According to LDA, Mg2STe [No. 122] (remark: doubtful: it includes the strain energy of another functional's geometry) has a relative total energy (R3m phase taken as zero) of -40.24 meV atom⁻¹.
According to RPA@r2SCAN, GaMo2C [No. 187] has a relative total energy (R3m phase taken as zero) of 49.18 meV atom⁻¹.